Calculated properties

| compound | theory | remark | dissociation energy at 0 K [eV] |
|---|---|---|---|
| the gas-phase dissociation Si(NH2)(OMe)⁺ → Si(NH2) + OCH3⁺ (rearranged) | ωB97M-V//ωB97X-D3(BJ) | not checked against measurements | 3.41 |